Task: estimate the r2SCAN+SOC result for orthorhombic AgPdRhO<sub>4</sub> (No. 74) (remark: The undoped crystal's own electrons and holes change the coefficient by 10 μV/K or more up to 10¹⁸ per cm³ at 300 K, up to 10²⁰ at 600 K and up to 10²¹ at 900 K, and the second set's often at heavier doping and lower temperature too. Those values, of which some even have their sign reversed, hang on the gap, and on giving electrons and holes the same relaxation time. r2SCAN usually makes a gap too narrow. HSE06 gives these bands a gap of 1.21 eV).
Answer: 300 K intrinsic carrier concentration 3.5e+17 cm⁻³, 600 K intrinsic carrier concentration 1.8e+19 cm⁻³ and 900 K intrinsic carrier concentration 1.1e+20 cm⁻³

Task: estimate the HSE06+SOC result for YPt2B (P6222).
Answer: 300 K intrinsic carrier concentration 3.7e+20 cm⁻³, 600 K intrinsic carrier concentration 4.5e+20 cm⁻³ and 900 K intrinsic carrier concentration 5.6e+20 cm⁻³

Q: What does r2SCAN+SOC give for triclinic Ag<sub>9</sub>BS<sub>6</sub> (No. 1) (remark: The undoped crystal's own electrons and holes change the coefficient by 10 μV/K or more up to 10¹⁸ per cm³ at 600 K and up to 10¹⁹ at 900 K, and the second set's often at heavier doping and lower temperature too. Those values, of which some even have their sign reversed, hang on the gap, and on giving electrons and holes the same relaxation time. r2SCAN usually makes a gap too narrow. HSE06 gives these bands a gap of 1.17 eV)?
A: The 600 K intrinsic carrier concentration is 1.1e+17 cm⁻³ and the 900 K intrinsic carrier concentration is 1.7e+18 cm⁻³.

Q: What does HSE06+SOC give for orthorhombic ScNbPt<sub>2</sub>Sn<sub>2</sub> (No. 31)?
A: The 600 K intrinsic carrier concentration is 2.6e+16 cm⁻³ and the 900 K intrinsic carrier concentration is 9.1e+17 cm⁻³.

Task: estimate the r2SCAN+SOC result for monoclinic Ca<sub>3</sub>HfZr<sub>2</sub>N<sub>6</sub> (No. 12) (remark: The undoped crystal's own electrons and holes change the coefficient by 10 μV/K or more up to 10¹⁸ per cm³ at 900 K, and the second set's often at heavier doping and lower temperature too. Those values hang on the gap, and on giving electrons and holes the same relaxation time. r2SCAN usually makes a gap too narrow. HSE06 gives these bands a gap of 1.38 eV).
Answer: 600 K intrinsic carrier concentration 2e+16 cm⁻³ and 900 K intrinsic carrier concentration 5.6e+17 cm⁻³

Task: estimate the r2SCAN+SOC result for trigonal SrMg<sub>2</sub>As<sub>2</sub> (No. 164).
Answer: 900 K intrinsic carrier concentration 4.7e+15 cm⁻³

Q: What does r2SCAN+SOC give for monoclinic Sn<sub>3</sub>S<sub>4</sub> (No. 12) (remark: The undoped crystal's own electrons and holes change the coefficient by 10 μV/K or more up to 10¹⁸ per cm³ at 600 K and up to 10¹⁹ at 900 K, and the second set's often at heavier doping and lower temperature too. Those values, of which some even have their sign reversed, hang on the gap, and on giving electrons and holes the same relaxation time. r2SCAN usually makes a gap too narrow. HSE06 gives these bands a gap of 0.73 eV)?
A: The 300 K intrinsic carrier concentration is 8.4e+14 cm⁻³, the 600 K intrinsic carrier concentration is 2.6e+17 cm⁻³ and the 900 K intrinsic carrier concentration is 3.1e+18 cm⁻³.

Q: What does r2SCAN+SOC give for anti-Ruddlesden-Popper Ca<sub>4</sub>P<sub>2</sub>O?
A: The 900 K intrinsic carrier concentration is 2.9e+15 cm⁻³.